Relaxed structures from a DFT study of Se on C's site in B4C (Cm)

They can include metastable forms and reference structures, such as a clean host or a free molecule. Learned potentials proposed many of the starting structures, and made any amorphous part.

A periodic cell (B96C23Se, charge +2), relaxed in r2SCAN with forces of up to 0.52 eV/Å left:
120
Lattice="-4.8622 0 8.8409 -8.7521 -5.594 -0.0004 8.7521 -5.594 0.0004" pbc="T T T"
B -4.386 -8.367 0.006
B 0.011 -5.594 0.002
B -4.386 -2.825 0.01
B 0.829 -9.738 0.491
B -3.471 -6.958 0.498
B 0.876 -7.027 0.53
B 5.214 -6.968 0.541
B -3.464 -4.231 0.498
B 0.877 -4.161 0.53
B 5.216 -4.222 0.538
B 0.827 -1.449 0.491
B -2.019 -9.278 1.339
B -1.981 -7.488 1.322
B -6.442 -6.495 1.287
B -6.44 -4.704 1.285
B -1.977 -3.7 1.32
B -2.017 -1.911 1.339
B -0.622 -10.267 1.402
B -0.566 -6.499 1.434
B 2.38 -6.504 1.362
B -0.563 -4.686 1.431
B 2.381 -4.692 1.359
B -0.624 -0.915 1.404
B 3.793 -7.51 1.472
B -4.951 -7.407 1.466
B -4.945 -3.786 1.476
B 3.792 -3.68 1.469
B 0.873 -9.731 2.232
B 0.871 -1.458 2.231
B -3.382 -6.955 2.269
B 0.939 -7.012 2.279
B 5.317 -6.97 2.283
B -3.366 -4.228 2.269
B 0.94 -4.177 2.278
B 5.315 -4.216 2.281
B -7.141 -5.597 2.613
B -2.555 -8.393 2.81
B -4.422 -5.576 2.757
B 1.819 -5.594 2.802
B -2.55 -2.79 2.812
B -4.338 -8.409 2.936
B -8.826 -5.593 2.865
B 0.027 -5.593 2.923
B -4.334 -2.777 2.94
C 1.07 -8.394 3.098
C -3.058 -5.589 3.094
C 5.446 -5.593 3.1
C 1.069 -2.796 3.096
B -0.272 -8.372 3.583
B 4.104 -5.592 3.578
B -0.271 -2.815 3.585
Se -5.885 -5.588 3.986
C -1.607 -8.382 4.091
C 2.769 -5.593 4.089
C -1.605 -2.8 4.095
C -5.048 -8.452 4.422
B 1.922 -8.336 4.425
C -9.472 -5.592 4.382
C -0.668 -5.593 4.433
B 6.313 -5.594 4.425
B 1.921 -2.851 4.423
C -5.045 -2.732 4.425
B -2.382 -5.597 4.459
B -1.561 -9.747 4.946
B -1.557 -1.437 4.948
B -5.881 -7.163 5.032
B -1.537 -7.034 4.973
B 2.819 -6.927 4.959
B 2.82 -4.259 4.957
B -1.541 -4.154 4.972
B -5.878 -4.021 5.038
B -4.415 -9.326 5.792
B -4.381 -7.535 5.807
B -8.796 -6.493 5.758
B -0.04 -6.49 5.795
B -8.796 -4.692 5.754
B -0.04 -4.699 5.793
B -4.379 -3.654 5.813
B -4.413 -1.862 5.791
B -2.993 -10.285 5.86
B -7.381 -7.504 5.865
B 1.374 -7.462 5.868
B -2.992 -6.504 5.871
B -2.993 -4.684 5.868
B -7.38 -3.678 5.87
B 1.373 -3.722 5.87
B -2.992 -0.898 5.864
B -1.479 -9.764 6.694
B -5.851 -6.989 6.729
B -1.478 -7.019 6.718
B 2.883 -6.954 6.704
B -5.849 -4.196 6.732
B -1.48 -4.169 6.716
B 2.884 -4.23 6.702
B -1.477 -1.42 6.695
B -4.985 -8.409 7.231
B -9.354 -5.591 7.205
B -0.611 -5.593 7.236
B -4.985 -2.774 7.234
B -6.787 -8.406 7.336
B -11.156 -5.592 7.313
B -2.402 -5.594 7.343
B -6.787 -2.779 7.338
C -1.357 -8.403 7.535
C -5.714 -5.594 7.51
C 2.974 -5.592 7.521
C -1.358 -2.785 7.532
B -2.705 -8.382 7.991
B -7.059 -5.595 7.99
B 1.637 -5.598 8.013
B -2.705 -2.803 7.991
C -4.042 -8.382 8.504
C -8.399 -5.594 8.491
C 0.308 -5.597 8.546
C -4.042 -2.804 8.506
C -7.521 -8.4 8.813
C -11.925 -5.594 8.775
C -3.121 -5.594 8.828
B 3.848 -5.594 8.821
C -7.521 -2.785 8.814

A periodic cell (B96C23Se), relaxed in r2SCAN with forces of up to 0.50 eV/Å left:
120
Lattice="-4.8622 0 8.8409 -8.7521 -5.594 -0.0004 8.7521 -5.594 0.0004" pbc="T T T"
B -4.404 -8.375 0.04
B 0.012 -5.594 0.008
B -4.403 -2.812 0.046
B 0.816 -9.746 0.511
B -3.458 -6.97 0.505
B 0.879 -7.026 0.535
B -3.437 -4.215 0.507
B 0.88 -4.162 0.535
B 0.821 -1.442 0.507
B 5.221 -6.945 0.552
B 5.221 -4.239 0.553
B -2.021 -9.306 1.324
B -1.972 -7.51 1.331
B -6.428 -6.5 1.316
B -6.42 -4.707 1.31
B -1.955 -3.665 1.336
B -2.017 -1.875 1.315
B -0.631 -10.286 1.395
B 3.808 -7.486 1.45
B -0.564 -6.502 1.437
B 2.388 -6.499 1.361
B -0.559 -4.679 1.435
B 2.389 -4.693 1.36
B -0.635 -0.899 1.394
B -4.94 -7.391 1.493
B -4.922 -3.856 1.517
B 3.804 -3.699 1.456
B 0.893 -9.734 2.233
B 0.889 -1.458 2.232
B 0.944 -7.01 2.281
B 5.304 -6.97 2.286
B -3.349 -6.945 2.263
B -3.31 -4.229 2.266
B 0.945 -4.179 2.282
B 5.309 -4.211 2.291
B -7.139 -5.602 2.643
B -4.455 -5.551 2.622
B -2.537 -8.392 2.795
B 1.822 -5.594 2.805
B -2.527 -2.788 2.794
B -4.343 -8.389 2.926
B -8.822 -5.597 2.872
B 0.026 -5.594 2.923
B -4.336 -2.795 2.922
C -3.052 -5.59 3.047
C 1.07 -8.39 3.099
C 5.452 -5.592 3.114
C 1.072 -2.802 3.102
B -0.273 -8.384 3.581
B 4.107 -5.598 3.572
B -0.268 -2.806 3.589
Se -5.856 -5.595 3.999
C -1.603 -8.39 4.098
C 2.774 -5.594 4.093
C -1.599 -2.794 4.102
C -5.047 -8.448 4.43
B 1.924 -8.338 4.431
B -11.19 -5.593 4.437
C -9.465 -5.593 4.395
B -2.424 -5.596 4.436
C -0.68 -5.593 4.432
B 1.924 -2.85 4.433
C -5.042 -2.734 4.43
B -1.558 -9.75 4.96
B -5.891 -7.155 5.042
B -1.545 -7.028 4.968
B 2.821 -6.929 4.967
B 2.824 -4.26 4.968
B -1.548 -4.159 4.97
B -5.884 -4.031 5.039
B -1.554 -1.436 4.959
B -4.421 -9.333 5.805
B -4.387 -7.544 5.809
B -8.793 -6.495 5.772
B -0.045 -6.489 5.798
B -8.793 -4.695 5.767
B -0.044 -4.703 5.796
B -4.386 -3.65 5.814
B -4.418 -1.86 5.804
B -2.991 -10.288 5.874
B -7.381 -7.512 5.879
B 1.373 -7.459 5.872
B -2.999 -6.505 5.869
B -2.999 -4.684 5.866
B -7.379 -3.676 5.874
B 1.371 -3.727 5.876
B -2.99 -0.898 5.877
B -1.475 -9.766 6.708
B -5.853 -6.996 6.736
B -1.481 -7.02 6.718
B 2.877 -6.95 6.72
B -5.853 -4.193 6.733
B -1.484 -4.17 6.718
B 2.877 -4.24 6.719
B -1.474 -1.42 6.708
B -4.986 -8.414 7.238
B -9.346 -5.591 7.22
B -0.608 -5.593 7.239
B -4.987 -2.776 7.239
B -6.793 -8.414 7.345
B -11.15 -5.593 7.331
B -2.401 -5.596 7.34
B -6.794 -2.778 7.342
C -1.36 -8.403 7.546
C -5.711 -5.594 7.513
C 2.968 -5.594 7.537
C -1.362 -2.787 7.543
B -2.701 -8.392 8.022
B -7.053 -5.594 8
B -2.704 -2.795 8.015
B 1.676 -5.605 8.178
C -4.045 -8.386 8.516
C -8.387 -5.593 8.498
C 0.29 -5.59 8.546
C -4.045 -2.802 8.515
C -7.52 -8.391 8.814
C -11.886 -5.59 8.802
C -3.119 -5.594 8.829
B 3.865 -5.594 8.822
C -7.528 -2.795 8.806

A periodic cell (B96C23Se, charge +1, atomic moments summing to 0.6 μB), relaxed in r2SCAN with forces of up to 0.44 eV/Å left:
120
Lattice="-4.8622 0 8.8409 -8.7521 -5.594 -0.0004 8.7521 -5.594 0.0004" pbc="T T T"
B -4.393 -8.379 0.018
B 0.007 -5.595 0.003
B -4.393 -2.81 0.018
B 0.829 -9.742 0.499
B -3.471 -6.967 0.505
B 0.876 -7.027 0.529
B 5.222 -6.955 0.54
B -3.465 -4.219 0.505
B 0.874 -4.161 0.53
B 5.225 -4.233 0.54
B 0.831 -1.444 0.497
B -2.019 -9.295 1.332
B -1.976 -7.506 1.325
B -6.428 -6.497 1.298
B -6.427 -4.696 1.296
B -1.972 -3.68 1.326
B -2.017 -1.893 1.33
B -0.624 -10.277 1.398
B -0.567 -6.503 1.432
B 2.382 -6.498 1.356
B -0.566 -4.684 1.43
B 2.382 -4.692 1.355
B -0.623 -0.909 1.399
B 3.798 -7.492 1.451
B -4.948 -7.423 1.47
B -4.943 -3.768 1.475
B 3.798 -3.696 1.453
B 0.878 -9.733 2.232
B 0.88 -1.455 2.232
B -3.363 -6.956 2.262
B 0.94 -7.011 2.276
B 5.312 -6.969 2.283
B -3.354 -4.227 2.262
B 0.939 -4.177 2.277
B 5.313 -4.216 2.283
B -7.133 -5.595 2.625
B -4.438 -5.587 2.721
B -2.547 -8.394 2.799
B 1.818 -5.593 2.799
B -2.544 -2.79 2.799
B -4.343 -8.399 2.924
B -8.821 -5.594 2.866
B 0.023 -5.595 2.92
B -4.341 -2.788 2.923
C 1.068 -8.392 3.097
C -3.046 -5.592 3.061
C 5.45 -5.593 3.105
C 1.068 -2.798 3.096
B -0.275 -8.376 3.58
B 4.106 -5.593 3.57
B -0.274 -2.811 3.582
Se -5.875 -5.593 4.009
C -1.607 -8.386 4.094
C 2.771 -5.593 4.086
C -1.606 -2.798 4.094
C -5.048 -8.451 4.424
B 1.92 -8.336 4.427
C -9.467 -5.592 4.387
B -2.404 -5.594 4.442
C -0.674 -5.592 4.43
B 6.315 -5.594 4.428
B 1.921 -2.851 4.425
C -5.047 -2.732 4.424
B -1.555 -1.437 4.95
B -1.558 -9.749 4.951
B -5.891 -7.162 5.039
B -1.543 -7.029 4.965
B 2.819 -6.927 4.959
B 2.822 -4.259 4.958
B -1.546 -4.156 4.967
B -5.886 -4.023 5.04
B -4.417 -9.328 5.795
B -4.386 -7.538 5.806
B -8.796 -6.495 5.765
B -0.045 -6.488 5.794
B -8.796 -4.694 5.762
B -0.045 -4.7 5.792
B -4.385 -3.652 5.81
B -4.417 -1.861 5.793
B -2.992 -10.287 5.863
B -7.383 -7.512 5.872
B 1.371 -7.459 5.868
B -2.997 -6.502 5.865
B -2.998 -4.684 5.863
B -7.383 -3.674 5.873
B 1.371 -3.726 5.869
B -2.992 -0.899 5.865
B -1.479 -9.765 6.7
B -5.855 -6.993 6.732
B -1.483 -7.018 6.712
B 2.881 -6.953 6.707
B -5.854 -4.193 6.732
B -1.484 -4.169 6.713
B 2.882 -4.233 6.707
B -1.478 -1.421 6.699
B -4.987 -8.411 7.233
B -9.353 -5.592 7.213
B -0.614 -5.593 7.234
B -4.987 -2.775 7.234
B -6.792 -8.411 7.339
B -11.156 -5.594 7.318
B -2.404 -5.595 7.338
B -6.791 -2.777 7.339
C -1.359 -8.399 7.533
C -5.72 -5.593 7.511
C 2.978 -5.594 7.524
C -1.36 -2.788 7.533
B -2.703 -8.385 8.001
B -7.062 -5.593 8
B 1.649 -5.593 8.047
B -2.704 -2.8 8.001
C -4.042 -8.384 8.507
C -8.4 -5.592 8.498
C 0.306 -5.593 8.537
C -4.043 -2.801 8.507
C -7.519 -8.4 8.813
C -11.909 -5.591 8.787
C -3.123 -5.593 8.824
B 3.856 -5.594 8.822
C -7.52 -2.784 8.812

A periodic cell (B96C23Se, charge +2), relaxed in r2SCAN with forces of up to 0.62 eV/Å left:
120
Lattice="-4.8622 0 8.8409 -8.7521 -5.594 -0.0004 8.7521 -5.594 0.0004" pbc="T T T"
B -0.009 -5.594 0.002
B 0.865 -9.748 0.502
B -3.519 -6.979 0.482
B 0.869 -7.031 0.52
B 5.254 -6.941 0.509
B -3.515 -4.207 0.483
B 0.865 -4.156 0.521
B 5.256 -4.246 0.508
B 0.868 -1.436 0.502
B -1.996 -9.314 1.327
B -1.994 -7.52 1.326
B -6.375 -6.496 1.33
B 2.372 -6.487 1.333
B -6.376 -4.691 1.328
B 2.371 -4.703 1.331
B -1.994 -3.669 1.33
B -1.995 -1.876 1.326
B -0.58 -10.283 1.402
B -4.986 -7.529 1.392
B 3.795 -7.444 1.399
B -0.578 -6.504 1.438
B -0.579 -4.683 1.437
B -4.984 -3.656 1.396
B 3.794 -3.741 1.4
B -0.58 -0.902 1.404
B 0.925 -9.763 2.247
B -3.489 -7.165 2.173
B -3.487 -4.023 2.178
B 0.928 -1.423 2.246
B 0.948 -7.021 2.269
B 5.316 -6.938 2.255
B 0.945 -4.168 2.269
B 5.317 -4.249 2.253
B -2.553 -8.444 2.781
B -6.973 -5.591 2.752
B 1.827 -5.593 2.783
B -2.552 -2.742 2.784
B -4.388 -8.456 2.874
B -8.753 -5.593 2.87
B 0.049 -5.594 2.911
B -4.387 -2.731 2.875
C 1.074 -8.397 3.09
C 5.453 -5.593 3.09
C 1.073 -2.791 3.087
Se -3.406 -5.599 3.187
B -0.271 -8.41 3.555
B 4.112 -5.593 3.568
B -0.27 -2.774 3.554
C -1.609 -8.395 4.073
C -6.219 -5.593 4.089
C 2.773 -5.592 4.076
C -1.607 -2.786 4.075
C -5.09 -8.416 4.361
B 1.943 -8.383 4.403
C -9.448 -5.591 4.379
C -0.596 -5.591 4.436
B 6.324 -5.593 4.407
C -5.088 -2.768 4.364
B 1.941 -2.806 4.4
B -4.853 -5.602 4.458
B -2.2 -5.59 4.596
B -1.554 -9.759 4.936
B 2.824 -6.954 4.934
B 2.826 -4.232 4.932
B -1.551 -1.424 4.936
B -1.49 -7.083 4.986
B -6.005 -6.936 4.956
B -5.996 -4.252 4.957
B -1.494 -4.1 4.987
B -4.413 -9.266 5.724
B -4.44 -7.409 5.709
B -4.437 -3.777 5.716
B -4.413 -1.92 5.725
B -3 -10.27 5.834
B -8.807 -6.493 5.764
B -0.002 -6.505 5.791
B -8.807 -4.693 5.762
B -0.002 -4.684 5.79
B -3.001 -0.911 5.836
B -7.398 -7.487 5.877
B 1.397 -7.488 5.857
B -2.934 -6.493 5.899
B -2.934 -4.689 5.897
B -7.396 -3.697 5.878
B 1.397 -3.696 5.857
B -5.826 -9.8 6.676
B -1.491 -9.766 6.686
B -5.9 -6.97 6.718
B -1.448 -7.027 6.723
B -5.897 -4.214 6.719
B -1.448 -4.159 6.724
B -5.827 -1.383 6.679
B -1.49 -1.418 6.685
B -4.975 -8.358 7.198
B -9.372 -5.592 7.204
B -0.573 -5.592 7.227
B -4.975 -2.824 7.201
B -6.773 -8.41 7.325
B -11.169 -5.592 7.311
B -6.773 -2.777 7.326
B -2.374 -5.593 7.364
C -1.354 -8.396 7.513
C -5.744 -5.593 7.523
C 3.05 -5.59 7.477
C -1.354 -2.789 7.512
B -2.694 -8.4 8
B -7.092 -5.593 7.99
B 1.716 -5.588 7.984
B -2.695 -2.786 7.999
C -4.038 -8.378 8.486
C -8.43 -5.592 8.506
C 0.379 -5.592 8.495
C -4.038 -2.806 8.489
C -7.504 -8.406 8.801
B -0.49 -8.37 8.818
C -11.885 -5.591 8.797
C -3.135 -5.592 8.822
B 3.893 -5.593 8.816
C -7.504 -2.778 8.802
B -0.49 -2.819 8.817

A periodic cell (B96C23Se), relaxed in r2SCAN with forces of up to 0.48 eV/Å left:
120
Lattice="-4.8622 0 8.8409 -8.7521 -5.594 -0.0004 8.7521 -5.594 0.0004" pbc="T T T"
B 0.875 -9.746 0.497
B -3.505 -6.985 0.483
B 0.877 -7.029 0.513
B 5.272 -6.935 0.495
B 5.274 -4.251 0.495
B -3.502 -4.206 0.478
B 0.873 -4.158 0.513
B 0.882 -1.435 0.501
B -1.984 -9.318 1.324
B -1.984 -7.525 1.319
B -6.361 -6.494 1.337
B 2.382 -6.486 1.327
B -6.363 -4.689 1.33
B 2.381 -4.704 1.322
B -1.984 -3.668 1.316
B -1.982 -1.875 1.319
B -0.568 -10.285 1.397
B -4.968 -7.534 1.394
B 3.811 -7.442 1.394
B -0.568 -6.503 1.431
B -0.569 -4.683 1.429
B -4.968 -3.652 1.394
B 3.81 -3.745 1.395
B -0.567 -0.901 1.399
B 0.935 -9.762 2.245
B -3.47 -7.16 2.17
B 5.327 -6.94 2.249
B 5.328 -4.249 2.248
B -3.467 -4.032 2.168
B 0.94 -1.422 2.246
B 0.956 -7.016 2.262
B 0.953 -4.168 2.263
B -2.54 -8.444 2.775
B -6.951 -5.586 2.765
B 1.837 -5.592 2.777
B -2.539 -2.747 2.774
B -4.375 -8.456 2.877
B -8.741 -5.593 2.866
B 0.053 -5.593 2.905
B -4.372 -2.739 2.875
C 1.077 -8.391 3.087
C 5.459 -5.594 3.089
C 1.078 -2.795 3.085
Se -3.432 -5.597 3.169
B -0.261 -8.401 3.566
B 4.119 -5.587 3.577
B -0.26 -2.785 3.561
C -1.601 -8.397 4.076
C -6.249 -5.589 4.127
C 2.78 -5.592 4.069
C -1.6 -2.786 4.074
B -6.808 -8.383 4.414
C -5.06 -8.409 4.375
B -11.176 -5.593 4.408
C -9.444 -5.592 4.379
C -0.596 -5.589 4.426
B -6.807 -2.801 4.413
C -5.064 -2.788 4.371
B -4.843 -5.661 4.536
B -2.202 -5.585 4.576
B -1.551 -9.761 4.938
B 2.842 -6.962 4.928
B 2.851 -4.226 4.933
B -1.551 -1.425 4.935
B -1.508 -7.078 4.991
B -6.086 -6.905 4.973
B -6.011 -4.265 4.963
B -1.503 -4.104 4.991
B -4.417 -9.282 5.749
B -4.452 -7.304 5.65
B -4.429 -3.789 5.702
B -4.411 -1.908 5.739
B -3.001 -10.273 5.84
B -8.808 -6.504 5.763
B 0.018 -6.491 5.795
B -8.799 -4.693 5.762
B 0.023 -4.701 5.792
B -3 -0.909 5.838
B -7.415 -7.522 5.871
B 1.408 -7.468 5.863
B -2.933 -6.493 5.894
B -2.932 -4.683 5.888
B -7.391 -3.682 5.872
B 1.404 -3.725 5.868
B -1.482 -9.769 6.684
B -5.92 -6.973 6.709
B -1.417 -7.021 6.708
B 2.927 -6.968 6.67
B -5.892 -4.21 6.709
B -1.424 -4.164 6.71
B 2.922 -4.218 6.671
B -1.489 -1.419 6.684
B -4.952 -8.368 7.164
B -9.365 -5.595 7.202
B -0.573 -5.594 7.225
B -4.953 -2.815 7.175
B -6.748 -8.402 7.33
B -11.16 -5.593 7.311
B -2.384 -5.596 7.341
B -6.757 -2.783 7.321
C -1.342 -8.396 7.507
C -5.747 -5.588 7.527
C 3.074 -5.595 7.477
C -1.343 -2.791 7.508
B 1.699 -5.584 7.857
B -2.692 -8.387 7.967
B -7.086 -5.605 7.989
B -2.688 -2.801 7.98
C -4.028 -8.375 8.478
C -8.425 -5.596 8.504
C 0.396 -5.594 8.481
C -4.025 -2.804 8.483
C -7.487 -8.413 8.796
B -0.481 -8.368 8.815
C -11.875 -5.589 8.799
B -4.868 -5.595 8.836
C -3.126 -5.594 8.812
B 3.898 -5.594 8.812
C -7.487 -2.77 8.793
B -0.48 -2.82 8.815

A periodic cell (B96C23Se, charge +1, atomic moments summing to 0.6 μB), relaxed in r2SCAN with forces of up to 0.45 eV/Å left:
120
Lattice="-4.8622 0 8.8409 -8.7521 -5.594 -0.0004 8.7521 -5.594 0.0004" pbc="T T T"
B 0.869 -9.75 0.503
B -3.514 -6.985 0.475
B 0.868 -7.032 0.515
B 5.256 -6.939 0.503
B -3.51 -4.204 0.477
B 0.863 -4.157 0.516
B 5.26 -4.25 0.504
B 0.872 -1.437 0.503
B -1.992 -9.317 1.324
B -1.992 -7.525 1.317
B -6.371 -6.495 1.334
B 2.372 -6.487 1.328
B -6.372 -4.692 1.332
B 2.371 -4.703 1.326
B -1.99 -3.663 1.318
B -1.993 -1.872 1.321
B -0.577 -10.285 1.401
B -4.981 -7.533 1.389
B 3.798 -7.444 1.397
B -0.577 -6.505 1.433
B -0.579 -4.684 1.431
B -4.979 -3.655 1.395
B 3.798 -3.745 1.398
B -0.576 -0.902 1.403
B 0.928 -9.765 2.249
B -3.481 -7.165 2.163
B -3.475 -4.022 2.166
B 0.931 -1.423 2.248
B 0.947 -7.02 2.264
B 5.317 -6.938 2.251
B 0.944 -4.169 2.265
B 5.319 -4.249 2.252
B -2.549 -8.443 2.776
B -6.964 -5.592 2.762
B 1.827 -5.593 2.778
B -2.547 -2.742 2.777
B -4.385 -8.454 2.874
B -8.75 -5.594 2.869
B 0.046 -5.596 2.907
B -4.383 -2.735 2.876
C 1.072 -8.394 3.087
C 5.451 -5.594 3.09
C 1.073 -2.795 3.086
Se -3.41 -5.594 3.16
B -0.268 -8.406 3.56
B 4.11 -5.593 3.572
B -0.268 -2.78 3.557
C -1.608 -8.397 4.074
C -6.243 -5.593 4.115
C 2.771 -5.593 4.071
C -1.607 -2.787 4.074
C -5.08 -8.409 4.371
B 1.939 -8.389 4.41
C -9.449 -5.593 4.379
C -0.605 -5.59 4.429
B 6.323 -5.594 4.408
C -5.08 -2.778 4.371
B 1.939 -2.8 4.409
B -4.848 -5.6 4.464
B -2.212 -5.589 4.589
B -1.555 -9.761 4.936
B 2.827 -6.957 4.932
B 2.829 -4.231 4.932
B -1.554 -1.426 4.936
B -1.502 -7.079 4.985
B -6.022 -6.933 4.961
B -6.016 -4.256 4.961
B -1.503 -4.103 4.989
B -4.418 -9.281 5.74
B -4.436 -7.421 5.708
B -4.436 -3.764 5.714
B -4.418 -1.908 5.738
B -3.003 -10.274 5.837
B -8.807 -6.499 5.763
B 0 -6.499 5.788
B -8.806 -4.692 5.761
B 0.002 -4.692 5.788
B -3.004 -0.91 5.838
B -7.402 -7.504 5.871
B 1.396 -7.475 5.859
B -2.945 -6.499 5.895
B -2.945 -4.682 5.895
B -7.401 -3.683 5.874
B 1.396 -3.71 5.86
B -1.49 -9.768 6.684
B -5.897 -6.976 6.708
B -1.444 -7.025 6.713
B 2.916 -6.97 6.676
B -5.895 -4.211 6.709
B -1.443 -4.164 6.718
B 2.916 -4.216 6.676
B -1.491 -1.419 6.684
B -4.97 -8.373 7.187
B -9.371 -5.593 7.202
B -0.576 -5.595 7.222
B -4.97 -2.813 7.189
B -6.768 -8.409 7.321
B -11.167 -5.593 7.311
B -6.769 -2.779 7.322
B -2.382 -5.595 7.351
C -1.353 -8.396 7.509
C -5.746 -5.594 7.52
C 3.052 -5.593 7.482
C -1.355 -2.791 7.51
B 1.706 -5.594 7.948
B -2.697 -8.396 7.987
B -7.09 -5.594 7.984
B -2.698 -2.792 7.988
C -4.037 -8.382 8.485
C -8.428 -5.593 8.502
C 0.378 -5.593 8.489
C -4.037 -2.804 8.487
C -7.5 -8.413 8.795
B -0.49 -8.369 8.815
C -11.883 -5.592 8.798
B -4.874 -5.596 8.838
C -3.136 -5.593 8.816
B 3.894 -5.595 8.816
C -7.5 -2.772 8.795
B -0.489 -2.823 8.814

A periodic cell (B96C23Se, charge +3, atomic moments summing to 0.7 μB), relaxed in r2SCAN with forces of up to 0.37 eV/Å left:
120
Lattice="-4.8622 0 8.8409 -8.7521 -5.594 -0.0004 8.7521 -5.594 0.0004" pbc="T T T"
B -0.015 -5.595 0
B 0.868 -9.748 0.507
B -3.526 -6.981 0.479
B 0.864 -7.032 0.515
B 5.255 -6.94 0.501
B 5.259 -4.251 0.5
B -3.522 -4.208 0.482
B 0.86 -4.157 0.516
B 0.87 -1.438 0.506
B -1.992 -9.314 1.325
B -1.998 -7.516 1.325
B -6.368 -6.508 1.335
B 2.369 -6.487 1.323
B -6.37 -4.679 1.334
B 2.369 -4.705 1.321
B -1.997 -3.675 1.329
B -1.993 -1.878 1.323
B -0.571 -10.282 1.41
B -4.987 -7.541 1.382
B 3.793 -7.439 1.391
B -0.583 -6.505 1.435
B -0.584 -4.685 1.434
B 3.793 -3.75 1.391
B -4.985 -3.647 1.389
B -0.57 -0.904 1.412
B -3.5 -7.165 2.173
B 5.318 -6.935 2.247
B 5.319 -4.253 2.246
B -3.496 -4.022 2.177
B 0.936 -9.76 2.253
B 0.946 -7.019 2.26
B 0.944 -4.171 2.26
B 0.94 -1.429 2.251
B -2.557 -8.444 2.776
B -6.943 -5.593 2.77
B 1.827 -5.594 2.774
B -2.555 -2.742 2.779
B -4.388 -8.464 2.863
B -8.742 -5.594 2.885
B 0.048 -5.596 2.901
B -4.387 -2.724 2.866
C 1.072 -8.392 3.085
C 5.46 -5.594 3.084
C 1.071 -2.798 3.082
Se -3.489 -5.597 3.194
B -0.277 -8.407 3.542
B -0.276 -2.778 3.542
B 4.116 -5.595 3.551
C -1.614 -8.398 4.066
C -6.179 -5.597 4.123
C 2.778 -5.593 4.065
C -1.612 -2.785 4.068
C -5.089 -8.423 4.349
B 1.933 -8.364 4.392
C -9.447 -5.593 4.381
C -0.607 -5.591 4.418
B 6.325 -5.594 4.402
C -5.088 -2.762 4.353
B 1.932 -2.826 4.389
B -2.213 -5.59 4.564
B -4.761 -5.595 4.744
B -1.553 -9.759 4.931
B -5.97 -6.978 4.927
B 2.823 -6.948 4.927
B -5.962 -4.211 4.93
B 2.827 -4.239 4.925
B -1.553 -1.426 4.932
B -1.504 -7.085 4.967
B -1.506 -4.1 4.97
B -4.408 -9.277 5.721
B -4.446 -7.418 5.707
B -4.445 -3.771 5.716
B -4.409 -1.91 5.722
B -2.996 -10.273 5.832
B 1.393 -7.487 5.849
B -8.809 -6.495 5.758
B -0.015 -6.508 5.775
B -8.807 -4.696 5.755
B -0.013 -4.684 5.775
B 1.394 -3.7 5.849
B -2.997 -0.91 5.835
B -7.397 -7.481 5.855
B -2.937 -6.482 5.884
B -2.937 -4.698 5.884
B -7.395 -3.706 5.857
B -5.824 -9.803 6.671
B -1.487 -9.766 6.681
B -5.9 -6.968 6.721
B -1.455 -7.033 6.715
B -5.9 -4.215 6.723
B -1.453 -4.156 6.717
B -5.828 -1.382 6.675
B -1.488 -1.419 6.682
B -4.969 -8.358 7.197
B -9.368 -5.593 7.201
B -0.584 -5.595 7.218
B -4.971 -2.824 7.203
B -6.778 -8.403 7.317
B -11.162 -5.593 7.314
B -6.777 -2.783 7.322
B -2.384 -5.595 7.359
C -1.354 -8.396 7.506
C -5.755 -5.593 7.518
C 3.053 -5.587 7.484
C -1.356 -2.791 7.505
B -2.691 -8.404 8.003
B -7.099 -5.593 8.004
B 1.713 -5.592 7.985
B -2.693 -2.784 8.003
C -4.037 -8.381 8.485
C -8.438 -5.593 8.509
C 0.371 -5.595 8.48
C -4.038 -2.805 8.488
C -7.505 -8.403 8.794
B -0.49 -8.367 8.811
C -11.872 -5.593 8.808
C -3.145 -5.593 8.813
C -7.506 -2.784 8.797
B -0.489 -2.826 8.808
B -4.852 0.001 8.822
